{"compound": "substitutional nitrogen (N_O) near the interface in an amorphous HfO₂-on-InGa₃Zn₂O₈ stack, both layers amorphous", "system": "0.6 Å into the amorphous InGa3Zn2O8 from interface 1, at a site bonded to 1 Ga + 1 Hf + 1 Zn", "method": "HSE06", "remark": "one site in one model", "net spin moment (charge state +1) [μB]": 0.00, "length of the N atom's shortest bond, to O (charge state +1) [Å]": 1.444, "intrinsic atomic orbital (IAO) charge of the N atom (charge state +1) [e]": -0.77}